## RbAuC4 (P6/mmm), wavelength: 1064, thickness: 10
PBE, from the optical spectrum results
conduction-electron plasma energy: 3.41 eV

## CsW2O6 (Fd-3m, no. 227)
r2SCAN, from the optical spectrum results
conduction-electron plasma energy: 1.02 eV

## LiSn (P4/mmm, no. 123)
r2SCAN, from the optical spectrum results
conduction-electron plasma energy: 8.77 eV

## Hg4TaCl6 (C2/m, no. 12)
r2SCAN+rVV10, from the optical spectrum results
conduction-electron plasma energy: 3.92 eV

## LiAgAu2 (P4/mmm, no. 123), wavelength: 633, thickness: 10
PBEsol, from the optical spectrum results
conduction-electron plasma energy: 7.03 eV

## Mg2Zn3Ga (P6_3/mmc, no. 194)
r2SCAN, from the optical spectrum results
conduction-electron plasma energy: 5.84 eV

## Hf2In3CCl2 (P-3m1, no. 164), wavelength: 633, thickness: 10
r2SCAN+rVV10, from the optical spectrum results
conduction-electron plasma energy: 5.04 eV

## chrome carbide (Cmcm, no. 63), wavelength: 633, thickness: 10
PBEsol, from the optical spectrum results
conduction-electron plasma energy: 3.81 eV

## lanthanum monochloride (P6_3/mmc, no. 194), wavelength: 633, thickness: 10
r2SCAN+rVV10, from the optical spectrum results
conduction-electron plasma energy: 3.89 eV

## KLu2Te6 (P4mm)
r2SCAN+rVV10, from the optical spectrum results
conduction-electron plasma energy: 5.78 eV

## zirconium silicon telluride (P4/nmm, no. 129), wavelength: 633, thickness: 10
PBEsol, from the optical spectrum results
conduction-electron plasma energy: 2.14 eV

## ThCuSi (P63/mmc)
r2SCAN, from the optical spectrum results
conduction-electron plasma energy: 3.27 eV

## CaPdIn2 (Cmcm, no. 63)
r2SCAN, from the optical spectrum results
conduction-electron plasma energy: 4.86 eV

## LuN6 (P6_3/m, no. 176)
r2SCAN, from the optical spectrum results
conduction-electron plasma energy: 1.55 eV

## LiMgCd (Pnma, no. 62)
r2SCAN, from the optical spectrum results
conduction-electron plasma energy: 6.16 eV

## CsCl-type thorium monotelluride, wavelength: 633, thickness: 10
r2SCAN+rVV10, from the optical spectrum results
conduction-electron plasma energy: 4.38 eV